V_O + 2H defect close to the a-HfO$_{2}$/1L-MoS$_{2}$ interface, a-HfO$_{2}$ side of interface 1, d = 1.1 Å | r2SCAN+rVV10 (remark: one site in one model; the passivant doesn't stay bonded at the defect; the defect moves or rebonds away from this site; this method missed its lab check) | equilibrium O-H bond length, charge state +4: 0.974 angstrom | ν̃_harm(O-H), charge state +4: 3623 1/cm | anharmonically corrected O-H stretching frequency, q = +4: 3438 1/cm | harmonic O-D stretch wavenumber at charge state +4: 2638 1/cm | anharmonic O-deuterium stretching vibrational frequency in the +4 charge state: 2539 1/cm
complex of one oxygen vacancy and 2 hydrogen atoms near the interface of orthorhombic-phase Hf$_{0.5}$Zr$_{0.5}$O$_{2}$(100) on amorphous SiO$_{2}$, in o-Hf$_{0.5}$Zr$_{0.5}$O$_{2}$, 5.9 Å away from interface 1 | r2SCAN meta-GGA (remark: one site in one model; this method missed its lab check) | equilibrium O-H bond length, charge state +2: 0.974 angstrom | ν̃_harm(O-H), charge state +2: 3532 1/cm | anharmonically corrected O-H stretching frequency, q = +2: 3303 1/cm | harmonic O-D stretch wavenumber at charge state +2: 2571 1/cm | anharmonic O-deuterium stretching vibrational frequency in the +2 charge state: 2450 1/cm